At the HSE06 (relaxed in HSE06) level, an O vacancy occupied by two H in amorphous In-Ga-Zn oxide with In:Ga:Zn = 10:1:1 (7 sampled sites that can trap electrons, Fermi level at the conduction band minimum) (remark: a learned potential made the glass; not checked against measurements) shows a fraction of sites with stable charge state +2 of 100 %.